Relaxed structures from a DFT study of an N dangling bond (backed by two Si) near the interface of Si3N4 on the polar faces of Al0.25Ga0.75N

They can include metastable forms and reference structures, such as a clean host or a free molecule. Learned potentials proposed many of the starting structures, and made any amorphous part.

A reaction's end (Al20Ga55H22N146Si50, charge +1), relaxed in r2SCAN:
293
Lattice="11.4786 0 0 -0.4415 11.4701 0 -0.3003 -0.2072 23.7841" pbc="T T T"
H 7.281 10.322 0.022
N 10.197 1.207 0.487
N 0.042 6.639 0.541
N 9.178 4.412 0.679
N 6.993 1.984 0.781
N 3.837 2.721 0.835
N 0.753 3.529 0.845
N 6.092 5.029 0.763
N 2.128 8.904 0.834
N 10.564 9.688 0.817
N 4.304 11.086 0.778
N 8.305 7.374 0.916
N 5.245 8.047 0.903
N 1.639 0.426 0.953
N 3.099 5.809 0.958
N 7.469 10.426 1.008
Ga 8.743 2.501 1.248
Ga 10.138 7.866 1.333
Al 9.249 10.973 1.318
Ga 6.54 0.281 1.426
Ga 3.369 0.901 1.442
Al 0.399 1.69 1.361
Ga 5.694 3.193 1.401
Ga 10.951 4.878 1.404
Ga 7.839 5.576 1.444
Al 4.776 6.276 1.446
Ga 1.785 7.061 1.378
Al 0.839 10.188 1.41
Ga 2.578 4.091 1.463
Ga 6.988 8.636 1.542
Ga 3.905 9.335 1.494
N 9.23 10.941 3.233
N 0.362 1.758 3.272
N 8.793 2.519 3.252
N 10.967 4.85 3.313
N 10.106 7.847 3.289
N 0.865 10.082 3.318
N 6.53 0.211 3.37
N 3.493 0.959 3.383
N 5.666 3.324 3.356
N 2.58 4.062 3.404
N 7.828 5.551 3.365
N 4.825 6.332 3.365
N 1.74 7.115 3.367
N 6.95 8.616 3.449
N 3.9 9.324 3.417
Ga 1.687 0.449 3.925
Ga 10.099 1.245 3.943
Ga 7.001 2.017 3.935
Al 3.046 5.833 3.93
Ga 10.55 9.654 3.929
Ga 3.908 2.758 3.99
Ga 0.807 3.523 3.968
Ga 9.204 4.29 3.953
Al 6.091 5.06 3.973
Ga -0.032 6.613 3.991
Ga 8.335 7.346 3.975
Al 5.219 8.082 4.012
Al 2.142 8.862 3.994
Ga 7.458 10.438 3.969
Ga 4.348 11.147 4.034
N 1.698 0.463 5.893
N 10.101 1.231 5.893
N 6.992 1.962 5.903
N 3.9 2.755 5.929
N 0.78 3.548 5.92
N 9.257 4.304 5.901
N 6.11 5.047 5.857
N 3.003 5.847 5.85
N -0.025 6.562 5.94
N 8.34 7.363 5.91
N 5.195 8.132 5.891
N 2.168 8.856 5.894
N 10.541 9.655 5.879
N 7.426 10.459 5.92
N 4.373 11.133 5.984
Al 6.552 0.216 6.531
Ga 8.766 2.503 6.513
Ga 5.675 3.263 6.534
Ga 2.575 4.054 6.523
Al 10.987 4.806 6.52
Ga 7.878 5.561 6.496
Ga 4.78 6.323 6.518
Al 1.726 7.099 6.491
Ga 10.117 7.878 6.528
Ga 6.981 8.646 6.502
Al 3.898 9.369 6.522
Ga 0.836 10.148 6.548
Ga 9.215 10.919 6.54
Ga 3.459 0.967 6.562
Ga 0.389 1.741 6.557
N 6.543 0.218 8.435
N 10.999 4.794 8.417
N 7.833 5.556 8.432
N 1.734 7.098 8.38
N 6.952 8.628 8.447
N 3.929 9.332 8.412
N 3.429 1.005 8.526
N 0.424 1.702 8.527
N 8.764 2.505 8.455
N 5.637 3.287 8.493
N 2.618 4.009 8.485
N 4.834 6.318 8.478
N 10.112 7.914 8.47
N 0.853 10.194 8.521
N 9.218 10.918 8.492
Ga 9.206 4.315 9.025
Al 6.114 5.035 9.049
Ga -0.033 6.608 9.019
Ga 8.321 7.363 9.011
Al 5.229 8.094 9.026
Ga 10.094 1.238 9.107
Ga 6.988 2 9.089
Al 3.905 2.759 9.1
Ga 0.848 3.518 9.125
Ga 3.028 5.817 9.086
Ga 2.161 8.86 9.107
Ga 7.434 10.41 9.08
Ga 4.316 11.137 9.062
Al 1.725 0.456 9.165
Ga 10.565 9.695 9.184
N 6.137 5.005 10.947
N -0.008 6.649 10.942
N 8.351 7.383 10.922
N 5.218 8.089 10.916
N 3.911 2.767 11.006
N 9.204 4.316 10.951
N 2.975 5.843 11.04
N 7.437 10.413 11.044
N 4.27 11.052 11.005
N 1.696 0.457 11.092
N 10.077 1.298 11.054
N 7.046 1.983 11.065
N 0.828 3.496 11.128
N 2.188 8.808 11.078
N 10.564 9.757 11.207
Ga 10.98 4.872 11.51
Ga 4.794 6.277 11.549
Ga 6.472 0.169 11.585
Al 8.794 2.581 11.576
Ga 5.68 3.233 11.623
Ga 7.871 5.623 11.577
Ga 10.105 7.903 11.595
Ga 6.992 8.599 11.558
Al 3.936 9.271 11.598
Ga 3.483 0.967 11.709
Al 0.359 1.708 11.651
Al 1.676 7.074 11.666
Ga 9.138 11.028 11.75
Ga 2.611 4.057 11.762
Ga 0.948 10.12 11.852
H 0.245 1.51 13.231
H 3.729 1.131 13.288
N 6.1 0.012 13.42
N 8.949 2.95 13.383
N 10.818 5.208 13.433
N 6.985 8.283 13.449
N 8.087 5.771 13.499
N 5.013 6.114 13.457
N 1.408 7.146 13.546
N 9.999 7.816 13.493
N 4.066 8.697 13.556
N 5.58 3.151 13.74
N 2.965 4.285 13.661
N 9.028 -0.001 13.799
N 1.579 9.825 13.808
H 6.556 3.401 13.946
H -0.002 4.534 13.858
Si 9.181 4.571 13.916
H 4.269 9.634 13.945
Si 8.401 7.418 14.007
Si 5.496 7.629 14.045
Si -0.205 6.842 14.114
Si 4.572 4.662 14.218
H 0.471 2.639 14.289
Si 2.393 8.345 14.303
H 9.328 10.969 14.347
Si 5.622 1.35 14.441
Si 6.966 11.187 14.48
Si 8.852 1.724 14.561
N 0.57 3.385 14.992
N 7.27 1.389 15.141
Si 2.168 3.918 15.127
Si 0.89 10.591 15.1
N 1.524 0.791 15.377
N 10.666 10.633 15.518
N 9.302 4.357 15.574
N 3.347 2.748 15.707
N 8.465 7.864 15.713
N 4.659 0.479 15.764
N 10.109 1.839 15.759
N 5.695 7.652 15.759
N 6.584 10.179 15.781
N 4.665 4.847 15.949
N -0.377 6.811 15.871
Si 10.653 3.449 16.035
N 2.814 8.035 16.002
Si -0.112 0.792 16.134
Si 3.018 1.174 16.134
H 9.105 5.125 16.198
N 1.937 5.272 16.248
Si 7.038 8.595 16.299
H 7.328 3.998 16.41
H 6.789 4.504 16.377
Si 4.376 7.924 16.75
N 1.278 10.004 16.738
Si 4.513 3.354 16.846
Si 9.802 7.59 16.75
Si 5.275 10.877 16.773
H 6.411 2.091 16.968
Si 0.476 5.752 17.01
Si 3.423 5.412 17.066
Si -0.374 10.189 17.142
N 4.23 9.583 17.361
N -0.386 4.216 17.476
Si 2.5 9.163 17.457
N 5.633 2.333 17.589
N -0.145 0.297 17.849
N 2.569 1.36 17.785
H 6.79 6.118 17.754
N 10.3 8.912 17.799
N 9.395 6.443 17.946
N 6.831 0.114 18.028
N 4.045 6.713 17.961
N 7.08 8.781 18.011
H 1.893 0.683 18.117
N 3.468 4.015 18.057
N 0.603 6.75 18.455
Si 7.929 6.006 18.674
Si 7.374 10.377 18.74
Si 2.664 2.733 18.806
Si 10.057 3.837 18.916
Si 5.913 1.268 19.017
N 9.747 2.231 19.07
N 8.366 4.455 19.217
Si 10.559 6.518 19.231
N 2.104 8.853 19.191
Si 10.337 0.722 19.255
N 8.979 10.678 19.36
Si 10.104 9.316 19.495
Si 6.507 8.143 19.576
Si 4.282 6.286 19.685
N 4.975 -0.072 19.818
Si 1.606 7.275 19.808
N 1.326 3.038 19.86
N 10.953 4.988 19.922
N 3.831 2.297 19.96
N 5.428 4.911 20.012
N 2.569 5.871 20.138
N 7.51 6.891 20.123
N 4.897 7.933 20.126
N 6.397 2.478 20.221
N 9.902 7.784 20.179
N 6.643 9.768 20.181
Si 7.136 4.026 20.294
N 2.136 0.329 20.365
Si 1.712 10.074 20.44
Si 1.141 4.66 20.483
N -0.033 9.892 20.461
Si 4.897 3.38 20.605
Si 3.772 0.745 20.651
Si 4.783 9.739 20.668
Si 1.116 1.598 20.927
N 10.989 0.905 21.043
H -0.401 10.704 20.984
Si 8.698 7.389 21.342
N 0.701 7.379 21.42
H 0.165 8.246 21.386
N 3.131 9.879 21.534
Si 7.262 10.106 21.782
N 8.361 0.287 22.038
N 7.353 4.31 22.035
N 0.779 4.836 22.193
N 9.555 6.028 22.209
N 8.216 8.762 22.192
N 4.069 0.946 22.329
N 4.508 3.65 22.262
N 5.527 10.148 22.268
H 7.56 0.83 22.383
Si 9.808 1.251 22.391
N 1.67 2.297 22.411
N 10.119 3.036 22.388
H 5.483 6.14 22.389
Si -0.159 6.247 22.511
Si 8.962 4.401 22.689
Si 5.772 4.749 22.794
Si 4.047 10.832 22.815
Si 3.425 2.418 22.901
Si 0.372 3.353 22.907
H 1.905 8.676 23.596
H 10.204 9.458 23.577
H 7.943 7.329 23.691
H 4.978 7.904 23.666
